First-principles data

Calculations on β-Na2S2 with r²SCAN yield a density of 2.08 g/cm³, a decomposition energy (negative if stable) of -16 meV per atom and an energy of cohesion of 3.02 eV atom⁻¹. In experiments on it, the density is 2.05 g/cm³ (β, Li2O2 type).